DFT results

reaction Ru(cymene)(tmm)* → Ru(cyclo[C(C(CH3)2)CHCHC(CH3)CHCH])(tmm)* + H* on Ru(0001) precovered with 7.5 NH per nm², 1.59 nm² cell, cymene: p-cymene, tmm: trimethylenemethane; RPBE//rev-vdW-DF2 (remark: the layer has a lower arrangement that the search missed; any barrier to entering the layer is left out); energy of the activated complex relative to the reactant in the gas phase: 3.29 eV
initially bare Mo(110), then modified (added Br: 1.2 per nm²), recoil ejection of Br from the surface, kick along the outward normal to the Br atom, which has 3 Br-Mo bonds to the surface and is outermost, 0.84 nm² cell at 0 K, one trajectory after a recoil of 4.379 eV; r2SCAN molecular dynamics; atomic-sphere-projected spin magnetic moment of the bromine at 16.61 fs into the trajectory: 0.00 Bohr magnetons; atomic-sphere-projected spin magnetic moment of the bromine at 35.69 fs into the trajectory: 0.00 Bohr magnetons; atomic-sphere-projected spin magnetic moment of the bromine at 54.23 fs into the trajectory: 0.00 Bohr magnetons; atomic-sphere-projected spin magnetic moment of the bromine at 80.84 fs into the trajectory: 0.00 Bohr magnetons; atomic-sphere-projected spin magnetic moment of the bromine at 113.35 fs into the trajectory: 0.00 Bohr magnetons; atomic-sphere-projected spin magnetic moment of the bromine at 149.35 fs into the trajectory: 0.00 Bohr magnetons